Simulation summary

Compound	Symmetry	Method	Formation energy [eV per atom]
TiNb₃Be₂B₆	P6/mmm, #191	DFT-r2SCAN	-0.8